DFT results

Task: estimate the r2SCAN+rVV10 result for the band of the Si-O stretch of OH bonded to Si (mixed with the bend of OH bonded to Si; motion of the slab's own bonds; 9 modes per cell) at the reacting site before the step O-H* + Hf(OiPr)4 → O-Hf(OiPr)3* + iPrOH on (101)-oriented alpha-cristobalite SiO$_2$ with 4.9 Q3 Si-OH surface sites per nm² (1.6 nm² cell) (remark: not checked against measurements).
Answer: integrated IR absorption intensity per cell, polarised along the surface normal 730 km/mol